We ran rev-vdW-DF2 on an ordered monolayer of the silanetriol C6H3F5O3Si (O-H* + R-Si(OH)3 → O-Si(OH)2R* + H2O, R = pentafluorophenyl) on 4H-SiC(0001), with one OH on each top Si atom (4.07 molecules per nm², 2 per cell) (remark: on the hexagonally stacked one of this polytype's two terraces; the silanes aren't cross-linked) and found that its average number of molecule–surface bonds is 1 per molecule and its mean Si_ads–O_surf bond length is 1.63 Å. When C on Al's site next to F on O's site in alpha-Al2O3 [R-3c] (charge +1, spin 1/2, about C1 symmetry, nucleus: Al with 6 O at 1.76 to 2.17 Å, 3.14 Å from the atom with the most spin) is calculated with DD-PBE0 on HSE06 geometries (remark: the isotropic part lacks core polarization), the ²⁷Al Fermi contact coupling A_iso is 12.2 MHz and the ²⁷Al anisotropic hyperfine constant b (A∥ = a + 2b) is 1.32 MHz. When the reaction C5H5* + H* → CpH (ligand's removal by adsorbed hydrogen; following CpH → C5H5* + H*) on clean Pt(111) (1.07 nm² cell) is calculated with transition-state theory on r²SCAN+rVV10 (remark: not checked against measurements; its electronic state is in doubt; the products lie above the transition state), the log10 of the rate constant in s⁻¹ at 100 °C is 0.7, the log10 of the rate constant in s⁻¹ at 200 °C is 3.3, the log10 of the rate constant in s⁻¹ at 300 °C is 5.0 and the log10 of the rate constant in s⁻¹ at 400 °C is 6.2. We ran a mean-field microkinetic model on rev-vdW-DF2 (worse than guessing on published processes) on thermal ALD of rhodium on the (100) surface of Rh from (methylcyclopentadienyl)(1,3-cyclohexadiene)rhodium, then O2, then H2 (doses: 10 Pa for 2 s then 100 Pa for 10 s then 100 Pa for 10 s, with 5 s purges, chd: 1,3-cyclohexadiene) (remark: this model missed its lab check; the model has no sink for the precursor's carbon, so any that stays limits growth; no sign that the precursor is stable; saturation is unsure, as dense layers rebuild the surface; the precursor may go on decomposing, so the real window may end far lower; the film may be impure) and found that its maximum deposition temperature within the ALD window, scanned from 50 to 400 °C is 400 °C. When substitutional rhodium on the hafnium site in HfZrO4 [#7] (polar orthorhombic phase, Hf and Zr in alternate (001) planes, charge -2, spin 1/2, about C1 symmetry, nucleus: O with 2 Zr at 2.05 to 2.17 Å and 1 Hf at 2.09 Å, 2.64 Å from the atom with the most spin) is calculated with PBEsol on HSE06 geometries (remark: the sign means little, as η is near 1), the e²qQ/h for ¹⁷O is 1.24 MHz. When substitutional chlorine on the oxygen site neighboring the oxygen vacancy in monoclinic ZrO2 [#14] (charge +1, on the O site with 3 Zr at 2.05 to 2.16 Å) is calculated with DFT-r2SCAN, the Bader atomic charge at a single Zr site (distance to defect centre: 2.0 Å) is 2.31 e, the 2-atom average of the O net atomic charge (Bader) at 2.5 Å from the defect center is -1.34 e, the Bader atomic charge at a single Zr site (distance to defect centre: 2.6 Å) is 2.31 e, the Bader atomic charge at a single O site (distance to defect centre: 2.7 Å) is -1.34 e, the Bader atomic charge at a single Zr site (distance to defect centre: 2.7 Å) is 2.59 e and the Bader atomic charge at a single Zr site (distance to defect centre: 2.8 Å) is 2.61 e. We ran rev-vdW-DF2//r²SCAN+rVV10 on the reaction AsH3(g) → AsH2* + H* (dissociative adsorption; AsH2 goes to the Al rest atom and H to the Al adatom) at an adatom and the nearest rest atom (bare Al and bare Al) on bare AlN(0001) with a (2×2) Al adatom reconstruction (1.00 nm² cell) (remark: not checked against measurements; one fragment hasn't reached its own site; other bonds change too) and found that its reaction energy relative to the separated reactants is -2.02 eV. We ran B3LYP-D4/C-PCM on the NH3-assisted hydrolysis of the Si–H bond in SiH3-H in aqueous solution (3 further explicit waters, etchant at 1 mol/L, associative path) (remark: this method missed its lab check; rough, as its top isn't a saddle) and found that its Gibbs free energy increase at 25 °C between the two points that define the ωB97M-V barrier is 108.3 kJ mol⁻¹. We ran RPBE-D3//r²SCAN+rVV10 on pyridine adsorbed on a free monolayer of MoSe2 (coverage 0.66 per nm², intact) (remark: not checked against measurements) and found that its Ead (negative values indicate attraction to the surface) is -0.52 eV. When an extra Ta atom in amorphous Ru46W28N26 (relaxed from the largest voids, mean over sites) is calculated with DFT-r2SCAN (remark: a learned potential made the glass), the QTAIM charge of Ta at the saddle point of the hop with the smallest migration barrier is 1.64 e, the volume enclosed by the zero-flux surfaces around Ta at the lowest-barrier hop's saddle point is 13.0 Å³, the Ta magnetic moment at the saddle point of the easiest hop is 0 μ_B and the distance between Ta and the closest neighboring atom at the saddle point of the lowest-barrier jump is 2.06 Å. We ran HSE06//r²SCAN+rVV10 on β-Si3N4(0001) (6.0 OH/nm², 6.0 NH/nm²) after uptake of 5.3 HCl/nm² (1.50 nm² cell) (remark: a rebuilt layer, which a real surface needn't reach; the starting surface has a lower form) and found that its vacuum level shift relative to the unmodified surface, referenced to the electrostatic potential deep in the slab is 0.57 eV. When Sb impurity at the bcc-Mo Σ13(431)[-111] STGB (substituting for Mo 1.7 Å from the boundary plane, one solute atom per 1.01 nm²) is calculated with DFT-r2SCAN (remark: this method missed its lab check), the segregation energy relative to a substitutional site in bulk Mo (negative = favorable segregation) is -0.41 eV. We ran DFT-r2SCAN on substitutional germanium on the lanthanum site in hexagonal La2O3 [#164] (net spin 1 μB at charge 0 and 0 μB at charge -1, in a metastable form at charge -1) (remark: one charge is never the lowest (negative U)) and found that its mass-weighted displacement ΔQ between charge states 0 and -1 is 4.50 amu^½ Å and its largest atomic displacement between the 0 and -1 charge states is 0.58 Å. When a Cl atom (in Cl3Si; bonded to Si; one of 2 alike) of reacted SiCl4 (split into Cl3Si (on Cu and O) and Cl (on Cu)) on bare Cu2O(111) (coverage 0.81 per nm²) is calculated with r²SCAN on r²SCAN+rVV10 geometries (remark: another termination may be more stable; the surface is metastable, as it has a lower form; includes a rearrangement of the slab; other products may be lower; less sure, as electrons probably drifted into a level that the hole pulls down), the Bader charge of Cl with the core hole (hole charge included) is 0.01 e and the Bader electrons gained by the adsorbate upon core-hole creation (overestimates the charge transfer) is 0.23. We ran ωB97M-V//ωB97X-D3(BJ) on Ga(CH3)3 + HBr → Ga(CH3)2Br + CH4 (gas-phase protonolysis) and found that its Eckart-barrier tunneling enhancement factor at the highest saddle point at 100 °C is 1.4, its Eckart-barrier tunneling enhancement factor at the highest saddle point at 200 °C is 1.2, its Eckart-barrier tunneling enhancement factor at the highest saddle point at 300 °C is 1.2 and its Eckart-barrier tunneling enhancement factor at the highest saddle point at 400 °C is 1.1. We ran DFT-r2SCAN on a single Si vacancy in the near-interface region of Al2O3 on (001)-oriented Si (4.6 Å into the Si from interface 1, the upper (001) face of Si against Al2O3, at a site bonded to 4 Si) (remark: one site in one model; a metastable level in HSE06; a nearby site is lower; a lower state of another sort isn't counted; includes a wider rearrangement of the stack; not converged with the cell's size; the same calculation in HSE06 missed its lab check) and found that its (0/-1) charge transition level above the Si VBM is 0.73 eV. We ran PBEsol ΔSCF on r²SCAN+rVV10 geometries on an O atom (bonded to C, and to 3 Ta of the surface) of intact adsorbed acetylacetone (enol) on clean Ta(110) (coverage 0.81 per nm²) (remark: its lab check passed, but had no case like this) and found that its BE(O 1s) relative to the Fermi edge with single-line experimental calibration is 532.17 eV. We ran DFT-PBEsol on the band of the symmetric Si-O stretch of O bonded to Ga and Si (mixed with the Ga-O stretch of O bonded to Ga and Si; one mode per cell) at the reacting site after the step O-H* + O-Si(SiCl3)Cl2* → (O)2Si(SiCl3)Cl* + HCl (earlier: Si2Cl6 binds at O-H and loses Cl as HCl; SiCl3 = trichlorosilyl) on amorphous InGaZnO4 with 6.9 OH per nm² (1.2 nm² cell) (remark: not checked against measurements; one small patch, and a learned potential made the glass; another conformer than in r2SCAN+rVV10; a dipole slope is far from the other methods'; the product may have lower forms; rough, from few k-points) and found that its sum of the two in-plane components of the infrared intensity per cell is 430 km/mol. When the band of the bend of OH bonded to Hf and Si (one mode per cell) at the reacting site before the step O-HfCl3* + iPrOH → O-HfCl2(OiPr)* + HCl (earlier: HfCl4 binds at O-H and loses Cl as HCl) on OH-terminated α-cristobalite SiO2(101) with 4.9 single Si-OH groups per nm² (1.6 nm² cell) is calculated with rev-vdW-DF2 (remark: such values missed their lab check in r2SCAN+rVV10), the band position (harmonic approximation) is 1118 1/cm. When substitutional silver on the tin site in cassiterite (SnO2) (net spin 1 μB at charge 0 and 2 μB at charge -1) is calculated with DFT-r2SCAN (remark: such values missed their lab check), the energy released on relaxing charge state 0 from the equilibrium geometry of charge state -1 to its own is 0.66 eV, the SHR in charge state 0, from the geometry of charge state -1 is 12, the effective harmonic phonon energy of the q = 0 potential energy curve in the 0/-1 configuration coordinate diagram is 43 meV, the energy released on relaxing charge state -1 from the equilibrium geometry of charge state 0 to its own is 0.77 eV, the SHR in charge state -1, from the geometry of charge state 0 is 14 and the effective harmonic phonon energy of the q = -1 potential energy curve in the 0/-1 configuration coordinate diagram is 45 meV. When Ti diffusion along the coincidence interface of Ru(0001) with O-terminated α-quartz SiO2(0001) (matched at 13:4 surface cells, rotated by 13.9°, SiO2 strained by -0.9% and -0.9%) is calculated with RPBE (remark: the same calculation in r2SCAN missed its lab check; an idealized interface), the relative energy of substitutional Ti, referenced to the most stable Ti state there is 0.66 eV. When an ordered monolayer of the sulfonic acid C12H26O3S (R-SO3H → RSO3* + ½ H2, R = dodecyl) on clean Au(111) (3.92 molecules per nm², 2 per cell) is calculated with optB88-vdW on rev-vdW-DF2 geometries (remark: this kind of calculation missed its lab check; such changes were mostly too negative; noisy by about 0.05 eV; without the herringbone reconstruction), the coating-induced work function change is -0.13 eV. When an O atom (bonded to 4 In at 2.15 to 2.25 Å) in amorphous indium zinc oxide with an atomic In:Zn ratio of 5:1 (defect-free, quenched sample 6) is calculated with DFT-r2SCAN (remark: such values missed their lab check; a learned potential made the glass), the oxygen-17 quadrupolar coupling C_Q is -1.65 MHz and the quadrupolar asymmetry parameter ηQ is 0.83. When V_O in a-In-Ga-O (In:Ga = 2:1) is calculated with DD-PBE0 (remark: a learned potential made the glass; not checked against measurements; some of its traps are shallow in r2SCAN, and may ionise in a larger cell; leaves out sites that trap nothing; at some sites another trap is over 1 eV lower), the standard deviation over sites of the Fermi level at which charge states +2 and 0 have equal formation energy is 0.37 eV.